Calculated properties

Formula	Space group	System	Functional	Volume per atom [A^3/atom]
MoTi4C5	No. 166	+1% [0001] uniaxial strain	GFN1-xTB (tight binding)	10.0